NbW$_{2}$CN$_{2}$ (space group C2), (100) surface, 9.1 Å slab by r2SCAN meta-GGA -> work function φ 3.50 eV
BN, O-for-N substitution in a sheet, 1/16 substitution by HSE06 hybrid DFT (remark: doubtful: the run may have ended in a false, metastable or unconverged electronic or spin state) -> work function φ 1.58 eV
PdTaNbS$_{6}$ (space group Cm), 2D sheet, thickness of 2 layers by rev-vdW-DF2 -> work function φ 5.74 eV
Sn$_{2}$Si$_{3}$CGe$_{4}$ (space group Imm2), (010) surface, 4.0 Å slab by DFT (PBE) -> work function φ 4.35 eV
PbSi7 (space group R3m), (11-20) surface, 3.9 Å film by DFT (PBEsol) -> work function φ 4.43 eV
SrB$_{6}$ (space group Pm-3m), (311) surface, 3.8 Å slab by r2SCAN meta-GGA -> work function φ 3.66 eV [experiment: SrB6 (Pm-3m): work function 2.67 eV (Richardson constant 0.14 A/cm2K2)]
ZrMoN2 (space group P-6m2), (11-20) surface, 5.9 Å film by DFT (PBE) -> work function φ 3.74 eV
MoNiSi (space group F-43m), (110) surface, 4.0 Å film by DFT (PBE) -> work function φ 4.59 eV